First-principles data

When Sn4S7Te (space group P3m1) (+3% biaxial strain in the (0001) plane, other dimensions held) is calculated with r²SCAN+D3(BJ), the density of states N(E) averaged over approximately EF ± 0.4 eV is 0.117 states/eV per atom, the energy relative to the unstrained structure is 19.23 meV per atom and the ⟨σ∥⟩ (tension positive) is 4.059 GPa.